Calculated properties

formula & space group & system & functional & remark & result \\
\hline
P2/γ-TiAl(110) (Al-terminated) & - & - & rev-vdW-DF2 & this method missed its lab check & formation energy referenced to gas-phase PH3 and H2 -3.16 eV \\
gas-phase ligand exchange between SiHCl3 and SiH3N(CH3)2 to form SiCl3N(CH3)2 and SiH4 & - & - & PW6B95-D3(BJ)//ωB97X-D3(BJ) & not checked against measurements; part of the path wasn't followed, so the barrier may be higher & 298 K activation enthalpy for the singlet channel measured from the separated-reactant asymptote 72.3 kJ mol⁻¹ \\
Nb & Im-3m & B on Nb's site & DFT-PBEsol & not checked against measurements & ΔE_f relative to the most stable B site 1.19 eV \\
an isolated pair of neutral B and Cl atoms & - & lowest electronic state found, the interaction energy over the bare nuclei's repulsion & scalar-relativistic r2SCAN & not checked against measurements & Coulomb screening function at an internuclear distance of 0.07 Å 0.627; Coulomb screening function at an internuclear distance of 0.1 Å 0.532; Coulomb screening function at an internuclear distance of 0.125 Å 0.468; Coulomb screening function at an internuclear distance of 0.15 Å 0.417; Coulomb screening function at an internuclear distance of 0.2 Å 0.339; Coulomb screening function at an internuclear distance of 0.25 Å 0.278 \\
reaction Rh(acac)(CO)2(g) + 5 O2(g) → Rh(s) + 7 CO2(g) + 7/2 H2(g) & - & acac: acetylacetonate & optB88-vdW//rev-vdW-DF2 & this method missed its lab check, putting depositions too far uphill & electronic energy of reaction -20.10 eV; reaction free energy ΔG(T = 200 °C, p_i = 1 bar for each gas) -22.98 eV; reaction free energy ΔG(T = 300 °C, p_i = 1 bar for each gas) -23.47 eV; reaction free energy ΔG(T = 400 °C, p_i = 1 bar for each gas) -23.97 eV \\
HNMe2 adsorbed on hydroxylated bixbyite In2O3(111), with 3.4 bridging OH per nm² & - & intact molecule, surface coverage 0.56 nm^-2 & r2SCAN+rVV10 & - & surface deformation energy 0.26 eV; deformation energy of the adsorbate 0.05 eV; interaction energy of the deformed adsorbate and surface -1.67 eV; E_ads,nl (nonlocal dispersion part of the adsorption energy) -0.33 eV \\
OH-terminated amorphous InGaZnO4 (6.9 OH nm⁻²) & - & aniline adsorbed, supercell area of 1.16 nm² & transition-state theory on ωB97M-V//r2SCAN+rVV10 & not checked against measurements; one patch of a glass that a learned potential made; the slab has a lower form & Arrhenius activation energy of molecular desorption at 250 °C 1.15 eV; log10 of the first-order rate constant for molecular desorption in s⁻¹ at 150 °C 4.7; log10 of the first-order rate constant for molecular desorption in s⁻¹ at 250 °C 7.3; log10 of the first-order rate constant for molecular desorption in s⁻¹ at 350 °C 9.1; log10 of the first-order rate constant for molecular desorption in s⁻¹ at 450 °C 10.4 \\
a-Si3N4 with 4.3 NH2/nm² and 4.3 NH/nm² & - & reaction Mo(CO)6 → Mo(CO)5* + CO at a full inhibitor layer of acetylacetone (enol) (bound by Hacac + NH2* → C5H7O2* + NH3; 3.4 per nm²), 10 Pa gas pressure, 1.16 nm² cell & transition-state theory on optB88-vdW//r2SCAN+rVV10 & not checked against measurements; from a constrained structure, not a true saddle; its edge-sharing tetrahedra may be unusually reactive; one patch of a glass that a learned potential made; the final products' energy is unknown; the slab has a lower form; with estimated vibrations & lg(r_net / s⁻¹) per site, competing pathways excluded, T = 150 °C -66.9; lg(r_net / s⁻¹) per site, competing pathways excluded, T = 250 °C -54.1; lg(r_net / s⁻¹) per site, competing pathways excluded, T = 350 °C -45.5 \\
(-111)-oriented monoclinic HfO2 after surface hydroxylation (2.3 × 10¹⁴ terminal and 2.3 × 10¹⁴ bridging OH groups/cm²) & - & O atom (bonded to H and O; donating an H bond to O) of intact adsorbed H2O2, adsorption density 0.76 nm⁻² & r2SCAN ΔSCF on r2SCAN+rVV10 geometries & not checked against measurements; less sure, as electrons probably drifted into a level that the hole pulls down & O 1s core-level shift with respect to O bound to H and another O in gaseous H2O2 -2.42 eV; final-state (screening) part of the O 1s shift (relative to O bonded to H and O in gaseous H2O2) -2.28 eV \\
methylated amorphous SiO2 (a model of SiOCH), with 2.8 Si-CH3 and 1.4 OH per nm² & - & reaction O-H* + SiH2I2 → O-SiHI2* + H2, 1.45 nm² cell & r2SCAN+rVV10 & not checked against measurements; one patch of a glass that a learned potential made; the slab may have a lower form & E(adsorbed products) − E(separated reactants) -1.34 eV; energy of the separated products relative to the separated reactants -1.30 eV; energy cost of desorbing the volatile by-product 0.03 eV \\
anatase TiO2 supercell of 8 formula units with 1 In and 1 V substituting for Ti & - & lowest arrangement found, stress-free, space group Cmm2, the ideal anatase cell's axes a ≤ b & r2SCAN+rVV10 & not checked against measurements & a-axis length 3.699 angstrom; unit-cell dimension b 3.806 angstrom; unit cell parameter c 10.060 angstrom; formula-unit volume 35.41 Å³ \\
the aqueous cleavage of the Ge-Si bond of GeH2(SiH3)-SiH3 (a cluster model of SiGe) by water (helped by NH3) & - & 3 further explicit waters, etchant at 1 mol/L, direct path with no adduct & PBE0-D3(BJ)/SMD//B3LYP-D4 & this method missed its lab check; no saddle was found, so a constrained structure stands in for it & Gibbs free energy of the first transition state (Ge–O formation, Ge–Si cleavage and H transfer) relative to the separated reactants at 25 °C 152.8 kJ mol⁻¹ \\
otherwise clean Si(001)-2×1 & - & band of the Ge-H stretch of GeH bonded to three Si (one mode per cell) at the reacting site before the step H* + H* → H2(g) (at neighbouring atoms of two dimers in one row (Si-H and Ge-H)), 2.4 nm² cell & r2SCAN+rVV10 & - & average length of the stretching bonds 1.536 angstrom; bond-projected interatomic force constant in Cartesian coordinates 15.4 eV/Å² \\
O interstitial near the amorphous HfO2/amorphous In3GaZn2O8 interface & - & 1.8 Å into the amorphous In3GaZn2O8 from interface 1, bonded to 1 Hf + 1 O at charge +2, bonded to 1 Hf + 2 Zn at charge -2 & TASK & one site in one model; a metastable level in HSE06; the glass itself may hold the carrier; its depth differs with its charge; the same calculation in HSE06 missed its lab check & (0/-1) charge transition level above the a-In3GaZn2O8 VBM 0.55 eV; (-1/-2) charge transition level above the a-In3GaZn2O8 VBM 0.30 eV \\
interstitial H in a non-crystalline In-Ga-Zn mixed oxide (In:Ga:Zn = 2:2:1 by moles of metal) & - & 168-atom model no. 4, E_F = E_CBM, chemical potential from ½H2 & DFT-HSE06 & a learned potential made the glass; the activation energy is too high, to judge by measurements & ΔE_f(min) + ΔE_m(long-range) for charge state +1 0.42 eV \\
gas-phase Ga(SiCl3)Cl2 fragmenting into Ga(SiCl3)Cl and atomic chlorine & - & - & ωB97M-V//ωB97X-D3(BJ) & not checked against measurements & BDE(0 K) 4.19 eV \\